MoN<sub>2</sub>O<sub>2</sub>Sc<sub>2</sub> in No. 187, 2.5 GPa by DFT (r2SCAN) -> magnetic moment 0.12 μB per atom
SnSiO4 in C2/m, -2% biaxial strain in the (100) plane by DFT (LDA) (remark: doubtful) -> harmonic average of the effective mass of holes over crystal directions 2.578 m0
O<sub>6</sub>SnSr<sub>2</sub>Zr in No. 87 by DFT (LDA) (remark: doubtful: it includes the strain energy of another functional's geometry) -> enthalpy of formation -3.19 eV atom⁻¹
beta-Sn3N4 in P63/m, started as P63/m by RPBE (remark: doubtful: it includes the strain energy of another functional's geometry) -> enthalpy of formation 0.48 eV atom⁻¹
Mn<sub>2</sub>O<sub>6</sub>PSb in No. 63 by PBE+U -> volume per atom 13.8 Å³ per atom
hcp lead in No. 194 by DFT (PBE) -> frequency of the lowest Γ-point optical mode (negative values denote imaginary frequencies) 24.51 1/cm
tungsten ditelluride (WTe<sub>2</sub>), 2D form, uniaxial strain ε<sub>yy</sub> = +2%, y in-plane and ⊥ shortest lattice vector by MS2 -> work function 4.52 eV
PtS<sub>2</sub>Se<sub>2</sub>Zr, 2D form, uniaxially strained by +3% along a shortest lattice vector by DFT (PBEsol) -> harmonic average of the effective mass of holes over crystal directions 0.621 m0, energy relative to the unstrained structure 7.566 meV/atom, 2D uniaxial stress σ (positive in tension) 2.241 N/m
Ge<sub>9</sub>Si in No. 160, (0001)-plane biaxial strain: -3.6% by PBE+D3 -> energy relative to the unstrained structure 32.51 meV/atom, average of the two in-plane principal stresses (tension taken as positive) -6.572 GPa
GePdRuSi in No. 4 by WC (remark: doubtful: it includes the strain energy of another functional's geometry) -> enthalpy of formation -0.48 eV atom⁻¹
CuFeSe2 in P-42m by DFT (PBEsol) (remark: not the ground state) -> calculated energy band gap 0.00 eV
Mn2CoAuP2 in Pmn21 by PET-OMat-S (machine-learned potential) -> frequency of the lowest Γ-point optical mode (negative values denote imaginary frequencies) 13.91 1/cm
AuCoGe<sub>4</sub>Ni<sub>2</sub> in No. 6 by MACE-MPA-0 (machine-learned potential) (remark: without LO-TO splitting) -> highest-frequency Γ mode without LO–TO splitting 252 1/cm
AlB2-type titanium diboride, 4 GPa by PW91 -> electronic DOS in a window of about ±0.2 eV centered on the Fermi energy 0.126 states/eV per atom
ScIn4GaN6 in C2/m, -2.4% biaxial strain in the (001) plane by MACE-MPA-0 (machine-learned potential) -> volume per atom 12.0 Å³ per atom
In<sub>2</sub>GaAlN<sub>4</sub> in #6 by DFT (PBEsol) -> minimum distance from Ga to its nearest neighbors 1.921 angstrom, distance from Ga to its farthest first-shell neighbor 2.043 angstrom
gamma-indium sulfide, (0001)-plane biaxial strain: -2% by PBE+D3(BJ) -> relative change in the (0001) interplanar spacing 1.598 %
HfSi2 in Fm-3m by DFT (PBEsol) -> enthalpy of formation 0.21 eV atom⁻¹
BaAl2HfO6 in P4/mmm by HSE06@PBE -> calculated minimum vertical band gap 4.351 eV
MgSnSiO5 in Amm2, +2.4% uniaxial strain along [001], other dimensions held by DFT (PBE) (remark: doubtful) -> harmonic average of the effective mass of holes over crystal directions 2.867 m0
CSi<sub>7</sub> in No. 38, 1.5 GPa by DFT (PBEsol) -> lattice parameter a 3.610 angstrom, lattice parameter b 7.331 angstrom, lattice constant c 10.31 angstrom, density ρ 2.539 g/cc, mean nearest-neighbour distance 2.129 angstrom, avg. NN distance at the C site (4 neighbors) 2.036 angstrom
lanthanum diantimonide (LaSb<sub>2</sub>) in No. 64, using the LaBi<sub>2</sub> cell parameters by DFT (PBEsol) -> mean nearest-neighbour distance 3.133 angstrom, mean radius of the first coordination shell around the antimony site 3.482 angstrom
Co3ZnF8 in P2/m by HSE03 -> largest on-site spin moment 2.799 μB
AlGaN<sub>2</sub> in No. 8 by DFT (PBE) -> enthalpy of formation -0.93 eV atom⁻¹